Rb2LaBiSe4 [P2/m] (at 1 GPa) was studied in r²SCAN, where its calculated band gap equals 2.11 eV.
Within r²SCAN, RbMgCuTe2 [I-4m2] is found to have a calculated smallest direct gap of 2.117 eV.
triclinic C₈H₆Cl₄ [P1̄] (lattice parameters set to C₈H₆Br₄ values) was studied in HSE06+D3(BJ), where its calculated band gap equals 4.39 eV.
trigonal Mo₂SSeTe₂ [P3m1] was studied in r2SCAN+rVV10, where its density equals 6.928 g/cm³, its mean distance to the nearest neighbour equals 2.591 Å, its lattice constant a equals 3.384 Å, its lattice constant c equals 13.49 Å and its mean distance from the Mo site to its 6 nearest neighbours equals 2.601 Å.
monoclinic Ba₅SnS₆ [C2/m] was studied in PET-OMat-S (machine-learned potential), where its bulk modulus equals 41 GPa.
rhombohedral HgMg₃Se₂Te₂ [R3m] was studied in MACE-MPA-0 (machine-learned potential), where its bulk modulus equals 38 GPa.
Within PBEsol+SOC, orthorhombic MgV₂S₄ [Imm2] (under 4 GPa) is found to have a calculated smallest direct gap of 0.450 eV.
Within r²SCAN, CuPN2 [I-42d] (-1.6% uniaxial strain along [001]) is found to have a volume of 9.5 Å³ per atom.
Within DFT-LDA, cubic BaSiCl₆ [Fm3̄m] (remark: doubtful) is found to have a hole mass (harmonic mean over directions) of 2.446 m_e.
Within r²SCAN, ZrPb [I41/amd] is found to have a density of states within about 0.2 eV of the Fermi level of 0.715 states/eV per atom and a mean Fermi velocity of 3.819 10⁵ m/s.
Within GGA-PBEsol, tetragonal AgCu₂Al [P4/mmm] is found to have a calculated band gap of 0.00 eV.
Ti4VSn3 [I4/mmm] was studied in optB88-vdW, where its density of states within about 0.2 eV of the Fermi level equals 0.813 states/eV per atom, its spin polarisation near the Fermi level equals 5.05 % and its largest spin moment on one atom equals 0.511 μB.
AlB6P7 [R3] was studied in r²SCAN, where its volume equals 12.7 Å³ per atom.
trigonal Hf₄MoSi₃C₈ [P3m1] was studied in r²SCAN, where its volume equals 13.4 Å³ per atom.
Within HISS, tetragonal NpCo₂Ge₂ [I4/mmm] is found to have a calculated band gap of 0.00 eV.
C14H12N2Se4 [P-1] (at 2 GPa) was studied in rVV10, where its calculated band gap equals 0.29 eV.
BaCaScTiO6 [F-43m] was studied in HSE, where its density of states within about 0.2 eV of the Fermi level equals 0.442 states/eV per atom.
Within PET-MAD-S 1.6 (machine-learned potential), monoclinic Li₂CdSiS₃Te [Cm] is found to have a formation energy of -1.01 eV per atom.
Mn2B [Fddd] (+1.2% shear strain between [001] and [100]) was studied in r2SCAN-L, where its density of states within about 0.4 eV of the Fermi level equals 0.997 states/eV per atom.
Ba3SrGe2O8 [Amm2] (+4.5% shear strain between [100] and [010]) was studied in r²SCAN, where its hole mass (harmonic mean over directions) equals 1.921 m_e, its energy relative to the unstrained cell equals 5.194 meV/atom and its shear stress equals 2.561 GPa.
tetragonal Ni₃Ga [I4/mmm] was studied in HSE, where its volume equals 11.1 Å³ per atom.
CaCo3CuB [P6/mmm] (+1.5% biaxial strain in the (0001) plane, other dimensions held) was studied in GGA-PBEsol, where its net magnetic moment equals 0.42 μB per atom.
orthorhombic AlB₂N₂Sb [Imm2] was studied in GGA-PBEsol, where its density equals 3.571 g/cm³, its mean distance to the nearest neighbour equals 1.876 Å, its lattice constant a equals 2.630 Å, its lattice constant b equals 15.52 Å, its lattice constant c equals 4.519 Å and its mean distance from the Sb site to its 8 nearest neighbours equals 2.953 Å.
tetragonal Na₂HI [P4/mmm] was studied in GGA-PBEsol (remark: without LO-TO splitting), where its highest zone-center phonon frequency equals 324 cm⁻¹.